Within r2SCAN+rVV10, initially bare WO3(001) (monoclinic phase), 1.8 O/nm² exchanged, 2 Br in for every O out (1.08 nm² surface cell) is found to have a ⟨q_Bader⟩, added Br, CN_W = 1 of -0.40 e and a d_Br-W (avg.), added Br bound to 1 W of 2.477 Å. initially bare Ag(111), after adsorbing 20.8 H per nm² (0.86 nm² cell) was studied in r2SCAN+rVV10 (remark: a rebuilt layer, which a real surface needn't reach), where its ⟨q_Bader⟩, added H, CN_Ag = 3 equals -0.23 e and its d_H-Ag (avg.), added H bound to 3 Ag equals 1.867 Å. Within r2SCAN+rVV10, SrO-ended tetragonal SrTiO3(001) after HCl adsorption at 0.8 per nm² on the bare surface (1.21 nm² surface cell) is found to have a ⟨q_Bader⟩, added H, CN_O = 1 of 0.57 e and a d_H-O (avg.), added H bound to 1 O of 0.977 Å. Within r2SCAN+rVV10, the initially bare (100) surface of NbN after N→O exchange of 2.6 per nm² (0.78 nm² surface cell) (remark: a rebuilt layer, which a real surface needn't reach) is found to have a ⟨q_Bader⟩, added O, CN_Nb = 1 of -0.95 e and a d_O-Nb (avg.), added O bound to 1 Nb of 1.714 Å. Cl-for-NH2 exchanged GaN(10-10) at 6.1 per nm², with one NH2 on each top Ga and one H on each top N before the exchange (0.99 nm² surface cell) was studied in r2SCAN+rVV10, where its ⟨q_Bader⟩, added Cl, CN_Ga = 1 equals -0.61 e and its d_Cl-Ga (avg.), added Cl bound to 1 Ga equals 2.154 Å. I adsorbed on clean Ge(100)-p(2×2) with tilted dimers, 3.1 atoms/nm² (1.28 nm² surface cell) was studied in r2SCAN+rVV10, where its ⟨q_Bader⟩, added I, CN_Ge = 1 equals -0.32 e and its d_I-Ge (avg.), added I bound to 1 Ge equals 2.538 Å. Within r2SCAN+rVV10, initially bare rutile-phase GeO2(110) with O replaced by Cl (2 Cl per O) at an areal density of 5.6 O nm⁻² (1.07 nm² surface cell) (remark: a rebuilt layer, which a real surface needn't reach; sensitive to the slab's thickness) is found to have a ⟨q_Bader⟩, added Cl, CN_Ge = 1 of -0.50 e and a d_Cl-Ge (avg.), added Cl bound to 1 Ge of 2.116 Å. N adsorbed on clean Si(100)-p(2×2) with tilted dimers, 10.2 atoms/nm² (1.18 nm² surface cell) was studied in r2SCAN+rVV10 (remark: a rebuilt layer, which a real surface needn't reach), where its average net charge from Bader analysis per added N atom coordinated by 3 Si and located over 0.6 Å lower than at least one of them equals -2.35 e and its average bond distance r(N–Si) for added N located more than 0.6 Å below the topmost of its 3 bonded Si equals 1.768 Å. Within r2SCAN+rVV10, ruthenium (10-10) surface, bare before adsorption, with 17.4 × 10¹⁴ Br atoms/cm² adsorbed (0.92 nm² surface cell) (remark: a lower structure may exist; a rebuilt layer, which a real surface needn't reach; its electronic state is in doubt; r2SCAN+rVV10's magnetism here may be an artefact) is found to have a ⟨q_Bader⟩, added Br, CN_Ru = 1 of -0.32 e and a d_Br-Ru (avg.), added Br bound to 1 Ru of 2.412 Å. α-cristobalite SiO2(101), reconstructed and bearing NH2, with 1.2 HCl nm⁻² adsorbed (1.63 nm² surface cell) was studied in r2SCAN+rVV10 (remark: the surface is metastable, as it has a lower form), where its ⟨q_Bader⟩, added H, CN_N = 1 equals 0.48 e and its d_H-N (avg.), added H bound to 1 N equals 1.049 Å. niobium (110) surface, bare before adsorption, with 3.3 × 10¹⁴ O atoms/cm² adsorbed (0.92 nm² surface cell) was studied in r2SCAN+rVV10, where its ⟨q_Bader⟩, added O, CN_Nb = 3 equals -1.25 e and its d_O-Nb (avg.), added O bound to 3 Nb equals 2.041 Å. Within r2SCAN+rVV10, the clean (110) surface of rutile-phase SnO2 following HF adsorption to a coverage of 2.3 molecules/nm² (1.29 nm² surface cell) (remark: sensitive to the slab's thickness) is found to have a ⟨q_Bader⟩, added H, CN_O = 1 of 0.65 e and a d_H-O (avg.), added H bound to 1 O of 0.981 Å. Within r2SCAN+rVV10, initially bare Pd(111), after adsorbing 15.3 Br per nm² (0.79 nm² cell) (remark: a rebuilt layer, which a real surface needn't reach; its electronic state is in doubt; r2SCAN+rVV10's magnetism here may be an artefact) is found to have a ⟨q_Bader⟩, added Br, CN_Pd = 2 of -0.25 e and a d_Br-Pd (avg.), added Br bound to 2 Pd of 2.465 Å. Within r2SCAN+rVV10, bare InP(110) following bromine adsorption, 16.3 × 10¹⁴ cm⁻² Br added (1.47 nm² surface cell) (remark: a lower structure may exist; a rebuilt layer, which a real surface needn't reach) is found to have a ⟨q_Bader⟩, added Br, CN_In = 2 of -0.52 e and a d_Br-In (avg.), added Br bound to 2 In of 2.706 Å. initially bare anatase TiO2(001) after replacing 7.0 O per nm² with S (1.28 nm² surface cell) was studied in r2SCAN+rVV10 (remark: the starting surface has a lower form), where its ⟨q_Bader⟩, added S, CN_Ti = 2 equals -0.87 e and its d_S-Ti (avg.), added S bound to 2 Ti equals 2.289 Å. Within r2SCAN+rVV10, 4H polytype SiC(11-20), adsorbed Br coverage 7.5 nm⁻² on the initially clean surface (1.07 nm² surface cell) is found to have a ⟨q_Bader⟩, added Br, CN_Si = 1 of -0.68 e and a d_Br-Si (avg.), added Br bound to 1 Si of 2.218 Å. the initially clean (1-102) facet of α-phase Al2O3 with HF adsorbed to a surface density of 8.2 × 10¹⁴ molecules/cm² (1.22 nm² surface cell) was studied in r2SCAN+rVV10, where its ⟨q_Bader⟩, added H, CN_O = 1 equals 0.66 e and its d_H-O (avg.), added H bound to 1 O equals 0.984 Å. Within r2SCAN+rVV10, initially bare W(110), after adsorbing 7.1 N per nm² (0.85 nm² cell) is found to have a ⟨q_Bader⟩, added N, CN_W = 3 of -1.34 e and a d_N-W (avg.), added N bound to 3 W of 1.981 Å.